DFT results

crystal & system & method & remark & result \\
\hline
O interstitial in amorphous In-Ga-Zn-O (In:Ga:Zn = 3:1:1) & at a site where it rests at charge 0 as a peroxide ion, with O bonded to Zn at 2.00 Å, In at 2.19 Å, In at 2.21 Å, and O bonded to In at 2.33 Å, In at 2.42 Å, Zn at 2.50 Å, In at 2.55 Å, Fermi level at the conduction band minimum, against ½O2 & r²SCAN & a learned potential made the glass; not checked against measurements, and a related check on crystals missed; one site in one model; includes a lasting rearrangement of the glass & E$_{form}$, charge state -2 -0.21 eV \\
SiH$_3$SiHSiH$_3$ adsorbate on the Si-terminated (111) surface of CoSi$_2$ precovered with 3.4 C₂H₅C₅H₄ per nm² & simulation cell of 1.49 nm² in the surface plane & RPBE//rev-vdW-DF2 & the same calculation in rev-vdW-DF2 missed its lab check on clean surfaces; an adsorbate has partly split; the layer has a lower arrangement that the search missed & ΔE$_{form}$ (ref. SiH$_4$(g) and H$_2$(g)) 2.38 eV \\
Hf(CpH)Cl2 adsorbed on Hf/N-terminated HfN(100) & - & r²SCAN+rVV10//rev-vdW-DF2 & the same calculation in rev-vdW-DF2 missed its lab check & ΔE$_{form}$ (ref. Hf(s), CH$_4$(g), HCl(g), H$_2$(g)) -0.57 eV \\
SiHOC(CH$_3$)(CHC(CH$_3$)(O))/Ir(100) & - & rev-vdW-DF2 & this method missed its lab check & formation energy with CH$_4$(g), H$_2$O(g), SiH$_4$(g) and H$_2$(g) as reference species 1.14 eV \\
cyclo[C(CH$_3$)CH$_2$CH$_2$CHCH]* on Rh(100) & - & optB88-vdW//rev-vdW-DF2 & the same calculation in rev-vdW-DF2 missed its lab check & ΔE$_{form}$ (ref. CH$_4$(g) and H$_2$(g)) 3.80 eV \\
C$_2$H$_5$ on C$_2$H$_5$-precovered Ru(0001) (precoverage 4.9 nm⁻²) & simulation cell of 1.02 nm² in the surface plane & optB88-vdW//rev-vdW-DF2 & the same calculation in rev-vdW-DF2 missed its lab check on clean surfaces; the layer has a lower arrangement that the search missed & ΔE$_{form}$ (ref. CH$_4$(g) and H$_2$(g)) 1.10 eV; weakening of adsorption relative to the clean surface (positive if weaker) 0.28 eV \\
SiH$_3$ adsorbed on Ni-precovered (15.6 nm⁻²) Si-terminated NiSi$_2$(111) & simulation cell of 1.15 nm² in the surface plane & optB88-vdW//rev-vdW-DF2 & the same calculation in rev-vdW-DF2 missed its lab check on clean surfaces & ΔE$_{form}$ (ref. SiH$_4$(g) and H$_2$(g)) -1.47 eV; weakening of adsorption relative to the clean surface (positive if weaker) -0.80 eV \\
a C vacancy near the interface of SiO2 on 4H-SiC(11-20) & 0.7 Å into the 4H-SiC from interface 1, at a site bonded to 4 Si, Fermi level at the VBM of 4H-SiC, against graphite & r²SCAN & one site in one model; the defect moves or rebonds away from this site; includes a wider rearrangement of the stack; not checked against measurements & E$_{form}$(q = 0) 2.24 eV \\
interstitial H defect near the a-SiO$_2$/β-Ga$_2$O$_3$ interface with (-201) orientation & 0.1 Å into the β-Ga2O3 from interface 2, bonded to 1 O at charge +1, bonded to 1 Ga at charge -1, Fermi level at the VBM of β-Ga2O3, against H2 molecules & HISS & one site in one model; its depth differs with its charge; not checked against measurements & E$_{form}$(q = -1) 4.70 eV \\
oxygen vacancy near the a-HfO$_2$/a-Al$_2$O$_3$ interface & at a depth of 0.9 Å in amorphous HfO$_2$ from interface 1, with 1 Al and 2 Hf nearest neighbors, E$_F$ = E$_{VBM}$ of a-HfO$_2$, relative to molecular O$_2$ & HSE & one site in one model; not checked against measurements & E$_{form}$(q = 0) 6.34 eV \\
adsorbed SiI$_3$ on silicon-terminated MoSi$_2$(10-11) (hexagonal polymorph) & - & r²SCAN+rVV10//rev-vdW-DF2 & the same calculation in rev-vdW-DF2 missed its lab check; the surface itself rearranges; an adsorbate has partly split & reaction energy to form it from the gases HI, SiH$_4$ and H$_2$ -3.70 eV \\
CH$_2$C(CH$_2$)N(ads) on (Ni,Si)-terminated NiSi(111) with preadsorbed Ni (2.6 nm⁻²) & simulation cell of 1.16 nm² in the surface plane & rev-vdW-DF2 & this method missed its lab check on clean surfaces & reaction energy to form it from the gases CH$_4$, NH$_3$ and H$_2$ 2.81 eV \\
adsorbed H atom on the Si-terminated (112) surface of tetragonal WSi$_2$ carrying 6.4 preadsorbed CH per nm² & simulation cell of 1.24 nm² in the surface plane & rev-vdW-DF2 & this method missed its lab check on clean surfaces; the surface itself rearranges & ΔE$_{form}$, H$_2$(g) reference -0.47 eV; weakening of adsorption relative to the clean surface (positive if weaker) 0.10 eV \\
extra H atom at an interstitial site near the amorphous HfO$_2$/amorphous SiO$_2$ interface & 3.4 Å from interface 1 in a-SiO$_2$, bonded to 1 O for q = +1 and to 1 Si for q = -1, E$_F$ at the VBM of a-HfO$_2$, relative to H$_2$ molecules & HISS & one site in one model; not checked against measurements & E$_{form}$(q = +1) -3.06 eV; E$_{form}$(q = 0) 2.83 eV; E$_{form}$(q = -1) 5.47 eV \\
Si substituting for C close to the interface between Al$_2$O$_3$ and 4H-SiC(0001) & 0.5 Å into the 4H-SiC from interface 2, the C face, (000-1), of 4H-SiC against Al2O3, at a site bonded to 1 O + 3 Si, Fermi level at the VBM of 4H-SiC, against Si and graphite & HSE & one site in one model; not converged with the cell's size; not checked against measurements & E$_{form}$(q = +1) 0.39 eV \\
interstitial O near the Al$_2$SiO$_5$/GaN(0001) interface & 0.4 Å into the amorphous Al2SiO5 from interface 2, the N face, (000-1), of GaN against Al2SiO5, bonded to 1 H + 1 N at charge 0, bonded to 2 Al at charge -2, Fermi level at the VBM of GaN, against O2 molecules & HISS & one site in one model; the defect moves or rebonds away from this site; not checked against measurements & E$_{form}$(q = 0) 0.27 eV \\